1. amorphous In-Zn oxide (In:Zn = 5:1), Zn atom (bonded to 5 O at 1.99 to 2.25 Å), defect-free, quenched sample 2: LAK on r2SCAN geometries (remark: such values missed their lab check; a learned potential made the glass) C_Q(⁶⁷Zn) 22.0 MHz
2. InGaZnO4 (amorphous, low density, 5.24 g/cm³), Zn atom (neighbours O at 1.90 and 2.03 Å; H at 1.57 and 1.91 Å; nearest metal Ga at 3.01 Å; 1.57 Å from the defect) at an O vacancy holding two H (charge 0; as two H on metals; the missing O was bonded to 1 In, 1 Ga and 1 Zn; nearest metals Ga at 1.7 Å, Zn at 1.8 Å, In at 2.7 Å, Zn at 2.8 Å and In at 3.5 Å): LAK on r2SCAN geometries (remark: such values missed their lab check; a learned potential made the glass; the sign means little, as η is near 1) C_Q(⁶⁷Zn) 32.2 MHz, EFG tensor asymmetry 0.99
3. a-Ga-Zn-O (cation ratio Ga:Zn = 1:5), Zn atom (bonded to 4 O at 1.88 to 2.09 Å), no defects, quench #1: LAK on r2SCAN geometries (remark: such values missed their lab check; a learned potential made the glass) C_Q(⁶⁷Zn) -24.9 MHz
4. amorphous In-Zn oxide (In:Zn = 1:5), Zn atom (bonded to 4 O at 1.91 to 2.03 Å), defect-free, quenched sample 2: r2SCAN with semicore states (remark: such values missed their lab check; a learned potential made the glass; the sign means little, as η is near 1) C_Q(⁶⁷Zn) 18.2 MHz
5. a-In-Zn-O (cation ratio In:Zn = 1:3), Zn atom (neighbours O at 1.93, 1.95, 1.97 and 2.16 Å; nearest metal Zn at 2.98 Å; 2.23 Å from the defect) at interstitial H (charge +1; as a hydroxyl; nearest metals Zn at 2.2 Å, Zn at 2.3 Å, In at 2.7 Å, In at 2.8 Å and Zn at 2.9 Å): DFT (r2SCAN) (remark: such values missed their lab check; a learned potential made the glass) C_Q(⁶⁷Zn) 24.1 MHz, EFG tensor asymmetry 0.54
6. amorphous mixed oxide of indium, gallium and zinc in the atomic proportions 5:1:6, Zn atom (bonded to 4 O; 3.78 Å from the defect) at an O vacancy holding one H (charge -1; as H on metal; the missing O was bonded to 2 In and 2 Zn; nearest metals Zn at 1.9 Å, In at 2.1 Å, In at 2.1 Å, Zn at 2.5 Å and In at 3.2 Å): LAK on r2SCAN geometries (remark: such values missed their lab check; a learned potential made the glass; it may ionize in a larger cell; metals trap two of the electrons, and in HSE06 such forms are almost never as stable as charge +1) C_Q(⁶⁷Zn) 23.0 MHz
7. amorphous mixed oxide of indium, gallium and zinc in the atomic proportions 1:1:4, Zn atom (bonded to 4 O at 1.93 to 2.14 Å), no defects, quench #1: r2SCAN with semicore states (remark: such values missed their lab check; a learned potential made the glass) C_Q(⁶⁷Zn) 34.6 MHz
8. amorphous mixed oxide of indium, gallium and zinc in the atomic proportions 1:3:6, Zn atom (bonded to 4 O; 2.79 Å from the defect) at interstitial H (charge -1; as H on metal; nearest metals Zn at 1.6 Å, Ga at 2.4 Å, Zn at 2.8 Å, Zn at 2.9 Å and Zn at 3.0 Å): HSE06 on r2SCAN geometries (remark: such values missed their lab check; a learned potential made the glass; usually not the lowest form at this charge) C_Q(⁶⁷Zn) 28.2 MHz
9. amorphous mixed oxide of indium, gallium and zinc in the atomic proportions 3:1:2, Zn atom (bonded to 4 O at 1.91 to 2.09 Å), no defects, quench #7: r2SCAN with semicore states (remark: such values missed their lab check; a learned potential made the glass; the sign means little, as η is near 1) C_Q(⁶⁷Zn) 23.4 MHz
10. amorphous mixed oxide of indium, gallium and zinc in the atomic proportions 5:1:3, Zn atom (bonded to 4 O at 1.89 to 2.10 Å), no defects, quench #4: HSE06 on r2SCAN geometries (remark: such values missed their lab check; a learned potential made the glass) C_Q(⁶⁷Zn) -27.7 MHz
11. amorphous mixed oxide of indium, gallium and zinc in the atomic proportions 1:1:2, Zn atom (bonded to 4 O; 2.40 Å from the defect) at interstitial H (charge +1; as a hydroxyl; nearest metals Zn at 2.4 Å, Zn at 2.6 Å, Zn at 2.9 Å, In at 2.9 Å and In at 3.4 Å): DFT (r2SCAN) (remark: such values missed their lab check; a learned potential made the glass) C_Q(⁶⁷Zn) 23.1 MHz, EFG tensor asymmetry 0.56
12. amorphous In-Ga-Zn oxide (In:Ga:Zn = 1:2:1), Zn atom (bonded to 5 O; 3.47 Å from the defect) at an O vacancy holding two H (charge +2; as one H on metal and a hydroxyl; the missing O was bonded to 1 In, 2 Ga and 1 Zn; nearest metals Zn at 1.8 Å, In at 2.0 Å, Ga at 2.4 Å, Ga at 2.8 Å and Ga at 3.2 Å): DFT (r2SCAN) (remark: such values missed their lab check; a learned potential made the glass; includes a lasting rearrangement of the glass; the sign means little, as η is near 1) C_Q(⁶⁷Zn) -16.1 MHz, EFG tensor asymmetry 0.97
13. a-Ga-Zn-O (cation ratio Ga:Zn = 1:2), Zn atom (bonded to 4 O; 2.79 Å from the defect) at interstitial H (charge -1; as H on metal; nearest metals Zn at 1.6 Å, Zn at 1.6 Å, Zn at 2.6 Å, Zn at 2.8 Å and Zn at 3.5 Å): HSE06 on r2SCAN geometries (remark: such values missed their lab check; a learned potential made the glass; usually not the lowest form at this charge; includes a lasting rearrangement of the glass) C_Q(⁶⁷Zn) 28.8 MHz
14. amorphous In-Ga-Zn oxide (In:Ga:Zn = 2:1:1), Zn atom (bonded to 5 O; 3.95 Å from the defect) at interstitial H (charge -1; as H on metal; nearest metals Ga at 1.7 Å, Ga at 1.7 Å, Ga at 2.8 Å, Ga at 3.1 Å and Zn at 3.3 Å): HSE06 on r2SCAN geometries (remark: such values missed their lab check; a learned potential made the glass; usually not the lowest form at this charge) C_Q(⁶⁷Zn) 20.9 MHz
15. a-In-Zn-O (cation ratio In:Zn = 1:2), Zn atom (bonded to 3 O; to 4 O without the defect; 1.90 Å from the defect) at an O vacancy (charge 0; the missing O was bonded to 2 In and 2 Zn; nearest metals In at 1.5 Å, Zn at 1.9 Å, In at 2.6 Å, Zn at 3.0 Å and Zn at 3.0 Å): DFT (r2SCAN) (remark: such values missed their lab check; a learned potential made the glass) C_Q(⁶⁷Zn) -20.6 MHz, EFG tensor asymmetry 0.60
16. a-In-Zn-O (cation ratio In:Zn = 1:1), Zn atom (bonded to 4 O; 3.47 Å from the defect) at an O vacancy holding one H (charge +1; as H on metal; the missing O was bonded to 3 In and 1 Zn; nearest metals In at 2.0 Å, In at 2.3 Å, In at 2.5 Å, Zn at 2.6 Å and Zn at 2.6 Å): HSE06 on r2SCAN geometries (remark: such values missed their lab check; a learned potential made the glass) C_Q(⁶⁷Zn) 22.3 MHz